Relaxed structures from a DFT study of these cases:
- the reaction Ti(CF3COO)2* + CF3COOH(g) → Ti(CF3COO)3* + H* (on O) at a top Ti atom (originally bonded to 5 O) on bare anatase TiO2(101)
- a top Ti atom (originally bonded to 5 O) carrying 2 CF3COO (the surface has 2 H on its O atoms) on bare anatase TiO2(101)
- a top Ti atom (originally bonded to 5 O) carrying 3 CF3COO (the surface has 3 H on its O atoms) on bare anatase TiO2(101)

They can include metastable forms and reference structures, such as a clean host or a free molecule. Learned potentials proposed many of the starting structures, and made any amorphous part.

A slab (C6F9H3O134Ti64), relaxed in r2SCAN+rVV10 with the first 48 atoms held:
216
Lattice="12.7285 0 0 -3.7716 12.1569 0 0 0 32.5" pbc="T T F"
O 11.499 0.903 6
O 6.255 2.423 6
O 1.01 3.942 6
O 8.494 5.462 6
O 3.249 6.982 6
O -1.995 8.501 6
O 5.488 10.021 6
O 0.244 11.54 6
O 8.688 0.63 6.66
O 3.443 2.15 6.66
O 10.927 3.67 6.66
O 5.682 5.189 6.66
O 0.438 6.709 6.66
O 7.922 8.229 6.66
O 2.677 9.748 6.66
O -2.568 11.268 6.66
Ti 2.732 0.33 6.878
Ti 10.216 1.849 6.878
Ti 4.971 3.369 6.878
Ti -0.273 4.889 6.878
Ti 7.211 6.408 6.878
Ti 1.966 7.928 6.878
Ti 9.45 9.448 6.878
Ti 4.205 10.967 6.878
Ti 12.449 0.203 7.408
O 1.151 1.494 7.402
Ti 7.205 1.722 7.408
O 8.635 3.014 7.402
Ti 1.96 3.242 7.408
O 3.39 4.533 7.402
Ti 9.444 4.762 7.408
O -1.854 6.053 7.402
Ti 4.199 6.281 7.408
O 5.63 7.573 7.402
Ti -1.045 7.801 7.408
O 0.385 9.092 7.402
Ti 6.439 9.32 7.408
O 7.869 10.612 7.402
Ti 1.194 10.84 7.408
O 2.624 12.132 7.402
O 10.98 1.286 8.378
O 5.735 2.806 8.378
O 0.491 4.326 8.378
O 7.974 5.845 8.378
O 2.73 7.365 8.378
O -2.515 8.884 8.378
O 4.969 10.404 8.378
O -0.276 11.924 8.378
O 9.788 4.51 9.438
O 7.546 1.465 9.458
O 2.302 2.983 9.465
O 4.536 6.03 9.452
O -0.699 7.552 9.455
O 6.779 9.075 9.452
O 1.542 10.587 9.459
O -3.701 12.109 9.462
Ti 11.399 0.981 10.319
Ti 6.139 2.493 10.314
Ti 0.925 4.003 10.31
Ti 8.377 5.547 10.314
Ti 3.117 7.07 10.306
Ti -2.092 8.586 10.311
Ti 5.364 10.121 10.309
Ti 0.119 11.633 10.306
O 4.699 1.217 10.396
O -0.543 2.743 10.376
O 6.929 4.267 10.374
O 1.694 5.784 10.381
O 9.173 7.31 10.377
O 3.927 8.829 10.371
O -1.308 10.344 10.388
O 6.169 11.863 10.384
O 9.857 2.112 10.931
O 4.61 3.631 10.929
O -0.635 5.156 10.932
O 6.851 6.673 10.927
O 1.609 8.194 10.933
O 9.092 9.716 10.93
O 3.846 11.229 10.943
O 2.379 0.586 10.952
Ti 8.443 0.83 11.023
Ti 10.68 3.862 10.974
Ti 5.431 5.368 10.983
Ti 0.181 6.878 11.022
Ti 7.676 8.416 10.982
Ti 2.429 9.929 10.997
Ti -2.826 11.452 11.037
Ti 3.198 2.333 11.079
O 6.985 1.884 11.846
O 9.229 4.913 11.823
O 3.976 6.464 11.847
O -1.259 7.966 11.842
O 6.203 9.479 11.848
O 12.229 0.357 11.853
O 1.744 3.411 11.855
O 0.986 10.987 11.85
O 10.995 3.613 12.937
O 5.728 5.139 12.938
O 7.986 8.2 12.941
O 8.743 0.564 12.981
O 3.511 2.108 12.995
O 0.533 6.686 12.971
O 2.769 9.675 13.008
O -2.505 11.209 12.997
Ti 12.579 0.118 13.819
Ti 7.302 1.614 13.797
Ti 2.108 3.13 13.812
Ti 9.566 4.671 13.782
Ti 4.255 6.232 13.75
O 10.363 6.433 13.825
Ti -0.91 7.727 13.788
Ti 6.508 9.277 13.754
Ti 1.259 10.798 13.75
O 5.866 0.355 13.886
O 0.643 1.867 13.868
O 8.125 3.38 13.85
O 2.88 4.924 13.891
O 5.092 7.972 13.9
O -0.128 9.476 13.899
O 7.342 10.987 13.889
O 8.043 5.796 14.344
O 11.045 1.246 14.419
O 0.547 4.277 14.392
Ti 6.627 4.49 14.427
Ti 8.868 7.528 14.427
O 5.808 2.764 14.46
Ti -0.873 2.998 14.466
O 2.809 7.318 14.536
O -2.449 8.827 14.454
O 5.04 10.342 14.525
O -0.209 11.867 14.473
Ti 1.345 5.994 14.571
Ti 3.584 9.08 14.559
Ti -1.651 10.579 14.6
Ti 5.855 12.126 14.569
Ti 4.392 1.461 14.708
O 10.43 4.05 15.32
O 5.203 5.588 15.298
O -0.122 7.048 15.328
O 7.414 8.569 15.306
O 2.162 10.161 15.342
O 8.147 1 15.35
O 2.905 2.532 15.381
O -3.083 11.667 15.375
O -0.502 2.745 16.429
O 7.021 4.365 16.402
O 9.142 7.204 16.42
O 4.719 1.249 16.52
O 1.617 5.705 16.472
O -1.336 10.315 16.508
O 6.215 11.933 16.469
O 3.839 8.914 16.824
Ti 5.316 5.372 17.161
Ti 7.67 8.526 17.175
O 0.928 8.632 17.213
Ti 2.319 9.985 17.21
Ti 8.429 0.754 17.35
O 9.277 2.579 17.306
O -1.255 5.575 17.343
Ti 0.236 6.896 17.331
Ti 3.308 2.257 17.412
Ti 10.751 3.792 17.369
O 4.063 4.046 17.364
O 8.558 10.127 17.386
Ti -2.721 11.417 17.409
O 3.263 11.645 17.439
O 1.84 1.003 17.454
O 6.277 7.098 17.591
O 3.905 6.499 17.669
O 6.195 9.518 17.682
Ti 7.783 3.677 17.837
Ti 0.271 2.191 17.938
Ti 9.985 6.673 17.874
O 0.882 11.054 17.987
O 12.255 0.377 18.145
O 7.028 1.94 18.098
Ti 2.433 5.219 18.097
Ti -0.541 9.745 18.133
Ti 6.967 11.364 18.073
O 1.752 3.408 18.163
O 9.229 4.913 18.213
O -1.306 7.912 18.154
Ti 4.867 8.162 18.226
Ti 5.552 0.603 18.422
O 9.367 0.154 18.81
O 11.666 3.12 18.789
O 6.292 4.518 18.827
O 1.142 6.282 18.805
O 8.69 7.802 18.848
O 4.187 1.725 18.905
O -1.894 10.7 18.879
O 2.636 9.235 19.176
H 5.732 3.887 19.304
H 8.964 8.482 19.478
O 3.412 5.207 19.917
O 0.497 9.266 19.881
O 7.181 10.457 19.929
O 6.151 0.122 20.047
O 4.84 6.962 19.977
O 5.208 9.363 19.964
C 1.723 9.176 20.053
H 3.236 11.916 20.297
C 4.355 5.891 20.384
C 6.273 9.776 20.466
F 5.213 3.978 21.494
C 2.185 9.001 21.523
C 4.995 5.296 21.667
F 2.772 7.808 21.688
F 3.069 9.955 21.842
C 6.569 9.392 21.939
F 6.155 5.874 21.958
F 7.665 8.609 21.955
F 1.161 9.081 22.36
F 5.569 8.726 22.5
F 4.165 5.445 22.701
F 6.823 10.482 22.666

A slab (C6F9H3O134Ti64), relaxed in r2SCAN+rVV10 with the first 48 atoms held:
216
Lattice="12.7285 0 0 -3.7716 12.1569 0 0 0 32.5" pbc="T T F"
O 11.499 0.903 6
O 6.255 2.423 6
O 1.01 3.942 6
O 8.494 5.462 6
O 3.249 6.982 6
O -1.995 8.501 6
O 5.488 10.021 6
O 0.244 11.54 6
O 8.688 0.63 6.66
O 3.443 2.15 6.66
O 10.927 3.67 6.66
O 5.682 5.189 6.66
O 0.438 6.709 6.66
O 7.922 8.229 6.66
O 2.677 9.748 6.66
O -2.568 11.268 6.66
Ti 2.732 0.33 6.878
Ti 10.216 1.849 6.878
Ti 4.971 3.369 6.878
Ti -0.273 4.889 6.878
Ti 7.211 6.408 6.878
Ti 1.966 7.928 6.878
Ti 9.45 9.448 6.878
Ti 4.205 10.967 6.878
Ti 12.449 0.203 7.408
O 1.151 1.494 7.402
Ti 7.205 1.722 7.408
O 8.635 3.014 7.402
Ti 1.96 3.242 7.408
O 3.39 4.533 7.402
Ti 9.444 4.762 7.408
O -1.854 6.053 7.402
Ti 4.199 6.281 7.408
O 5.63 7.573 7.402
Ti -1.045 7.801 7.408
O 0.385 9.092 7.402
Ti 6.439 9.32 7.408
O 7.869 10.612 7.402
Ti 1.194 10.84 7.408
O 2.624 12.132 7.402
O 10.98 1.286 8.378
O 5.735 2.806 8.378
O 0.491 4.326 8.378
O 7.974 5.845 8.378
O 2.73 7.365 8.378
O -2.515 8.884 8.378
O 4.969 10.404 8.378
O -0.276 11.924 8.378
O 2.302 2.991 9.449
O 9.789 4.509 9.446
O 6.777 9.07 9.449
O -3.71 12.11 9.449
O 7.549 1.462 9.458
O 4.541 6.03 9.457
O -0.693 7.549 9.454
O 1.543 10.583 9.468
Ti 11.382 0.985 10.321
Ti 6.142 2.491 10.317
Ti 0.9 4.031 10.321
Ti 8.376 5.547 10.318
Ti 3.136 7.073 10.305
Ti -2.093 8.589 10.316
Ti 5.353 10.113 10.305
Ti 0.157 11.605 10.317
O 4.701 1.222 10.383
O -0.547 2.746 10.378
O 6.937 4.261 10.38
O 1.696 5.789 10.38
O 9.178 7.306 10.377
O 3.933 8.822 10.393
O -1.31 10.343 10.381
O 6.165 11.863 10.379
O 2.37 0.597 10.924
O 9.856 2.112 10.938
O 4.613 3.63 10.926
O -0.629 5.155 10.936
O 6.854 6.67 10.925
O 1.612 8.192 10.947
O 9.094 9.712 10.924
O 3.847 11.227 10.949
Ti 8.435 0.82 11.018
Ti 3.181 2.33 10.987
Ti 10.674 3.859 10.98
Ti 5.435 5.359 10.999
Ti 0.187 6.898 11.011
Ti 7.68 8.417 10.97
Ti -2.818 11.465 10.986
Ti 2.419 9.932 11.073
O 12.227 0.352 11.843
O 6.994 1.879 11.849
O 1.754 3.41 11.844
O 9.229 4.916 11.839
O -1.249 7.958 11.843
O 6.218 9.488 11.844
O 3.983 6.441 11.851
O 0.976 10.998 11.856
O 11.007 3.612 12.941
O 7.982 8.175 12.936
O -2.498 11.221 12.949
O 8.761 0.559 12.986
O 3.516 2.1 12.951
O 5.757 5.131 12.962
O 0.533 6.661 12.984
O 2.748 9.695 13.016
Ti 4.305 6.226 13.749
Ti 6.497 9.255 13.738
Ti 12.564 0.106 13.806
Ti 7.322 1.603 13.804
Ti 2.091 3.163 13.807
Ti 9.57 4.664 13.794
O 10.384 6.419 13.844
Ti -0.887 7.721 13.801
Ti 1.356 10.72 13.837
O 5.893 0.341 13.869
O 0.662 1.855 13.868
O 8.143 3.371 13.868
O 2.906 4.914 13.905
O 5.097 7.966 13.872
O -0.111 9.461 13.873
O 7.357 10.968 13.898
O 11.058 1.231 14.399
O 5.809 2.747 14.412
O 0.572 4.268 14.401
O 8.077 5.773 14.439
Ti 8.892 7.531 14.41
O -2.441 8.835 14.373
O -0.214 11.875 14.412
Ti 4.362 1.451 14.473
Ti -0.855 2.977 14.455
Ti 6.646 4.466 14.492
O 2.814 7.297 14.518
O 5.055 10.344 14.515
Ti -1.631 10.595 14.471
Ti 1.373 6.018 14.565
Ti 5.856 12.106 14.565
Ti 3.604 9.056 14.708
O 2.963 2.519 15.345
O 10.451 4.026 15.328
O 5.261 5.627 15.322
O 7.391 8.519 15.313
O -3.069 11.607 15.346
O 8.169 0.986 15.365
O -0.06 7.09 15.363
O 2.142 10.139 15.406
O 4.741 1.161 16.419
O -0.49 2.703 16.401
O 9.282 7.362 16.384
O -1.259 10.29 16.419
O 6.937 4.176 16.455
O 1.646 5.67 16.493
O 6.264 11.956 16.488
O 3.919 8.828 16.553
Ti 5.426 5.291 17.176
Ti 7.717 8.451 17.153
Ti 10.743 3.815 17.337
H 3.863 7.342 17.269
H 5.311 9.329 17.285
Ti 8.503 0.732 17.369
O 1.851 0.97 17.37
Ti 3.278 2.243 17.379
O 9.278 2.54 17.375
O 4.133 3.994 17.424
O -1.181 5.566 17.367
Ti 0.298 6.841 17.383
O 1.08 8.561 17.414
O 8.602 10.042 17.45
Ti -2.712 11.385 17.382
O 3.333 11.611 17.428
Ti 2.582 9.813 17.489
O 6.457 6.992 17.647
O 3.91 6.435 17.677
O 6.204 9.567 17.654
Ti 5.489 0.586 17.923
Ti 0.251 2.155 17.912
Ti 10.037 6.719 17.854
Ti -0.481 9.751 17.924
Ti 7.779 3.585 18.009
O 9.268 4.933 18.003
O 12.303 0.334 18.124
O 6.994 1.856 18.121
O 1.789 3.337 18.128
Ti 2.461 5.156 18.092
O 1.005 10.966 18.139
Ti 6.987 11.332 18.097
O -1.235 7.932 18.162
O 9.422 0.104 18.842
O 4.212 1.554 18.793
O 11.682 3.111 18.758
O 6.477 4.84 18.792
O 8.58 7.477 18.814
O -1.773 10.703 18.794
O 1.177 6.158 18.852
O 3.225 9.317 19.085
Ti 6.951 6.598 19.411
H 3.838 8.674 19.454
O 8.328 3.443 20.034
O 3.426 4.995 19.971
O 7.427 10.469 19.97
O 6.696 8.375 20.33
O 5.156 6.384 20.351
C 4.392 5.414 20.619
C 7.338 9.423 20.621
O 8.079 5.579 20.712
C 8.38 4.359 20.865
F 5.704 3.747 21.633
C 4.735 4.643 21.923
F 9.059 8.429 21.88
C 8.094 9.357 21.974
C 8.935 4.017 22.269
F 8.648 10.52 22.29
F 3.689 3.985 22.401
F 10.181 4.509 22.359
F 8.98 2.706 22.47
F 5.201 5.466 22.86
F 7.258 8.996 22.951
F 8.19 4.577 23.222
